Q: What does r²SCAN give for TiNb4In in Cmmm (remark: the magnetic order is undecided)?
A: The largest atomic moment is 0.31 μB, the magnetisation is 0.00 T, the size of the spin polarisation at Fermi level is 0.00 % and the lead of parallel spins over the best other order is -2 meV per magnetic atom.

Task: estimate the r2SCAN+rVV10 result for K3GdI3Cl3 in R3 (remark: the magnetic order is undecided).
Answer: largest atomic moment 6.95 μB, magnetisation 0.21 T and lead of parallel spins over the best other order 0.0 meV per magnetic atom

Task: estimate the r²SCAN result for Ba5Co5O14 in P-3m1.
Answer: largest atomic moment 2.78 μB, magnetisation 0.39 T and lead of parallel spins over the best other order 1 meV per magnetic atom

Task: estimate the r2SCAN+U result for Co2(PO4)F in Cc.
Answer: largest atomic moment 2.64 μB, magnetisation 0.00 T and lead of parallel spins over the best other order -6.2 meV per magnetic atom